DFT results

rev-vdW-DF2 gives the band of the O-H stretch of hydrogen-bonded OH bonded to Al and Si (one mode per cell) at the reacting site after the step O-SiMe3* + AlCl3 → O-AlCl2* + SiMe3Cl (earlier: SiMe3(NMe2) binds at O-H and loses NMe2 as HNMe2) on (101)-oriented alpha-cristobalite SiO2 with 4.9 Q3 Si-OH surface sites per nm² (A_cell = 1.6 nm²) (remark: such values missed their lab check in r2SCAN+rVV10; the product may have lower forms) a harmonic frequency of 3096 cm^-1.